Computed values

Crystal	Space group	Functional	Result
GaIr₃Hf₃Ge₂	P6̄2m, hexagonal	r2SCAN	hafnium electric field gradient (Vzz) -5.92 ×10²¹ V/m²; η of the EFG at Hf 0.10; Hf NQCC (absolute value) 482 MHz; highest Hf NQR frequency 103 MHz; iridium electric field gradient (Vzz) 6.53 ×10²¹ V/m²; η of the EFG at Ir 0.26
Ca3LaCr2Ti2O12	P1	r²SCAN+U shifted to the HSE06 gap	direct absorption coefficient at 589 nm 2.0 per μm